formula  symmetry  method  heat of formation [eV/atom]
PtIrRuV  Pmmm, orthorhombic  vdW-DF2  -0.3
Pt₂IBr₃  P1, triclinic  DFT (PBEsol)  -0.3
Pt₄Os  I4/m, tetragonal  hybrid DFT (HSE06)  0.1
AlHfSc₂C  P4/mmm, tetragonal  MACE-MPA-0 (machine-learned potential)  -0.6